Simulation summary

crystal & space group & functional & volume [Å³/atom] \\
\hline
LiNbS3 & R-3 & PET-OMat-S (machine-learned potential) & 20.0 \\
MgLa2GeO6 & P4/mmm & MACE-MPA-0 (machine-learned potential) & 11.9 \\